DFT results

r2SCAN meta-GGA gives W2Si3C5 (I-4m2) (remark: doubtful: the average over energy may be far from the value at the Fermi level itself, and can even change the other way) a density of states N(E) averaged over approximately EF ± 0.2 eV of 0.309 states/eV per atom. MS2 gives SnGe (Fmmm) (+2.25% shear strain between [010] and [100]) a density of states N(E) averaged over approximately EF ± 0.2 eV of 0.366 states/eV per atom, an elastic strain energy of 1.169 meV per atom and a shear component of the stress tensor of 0.737 GPa.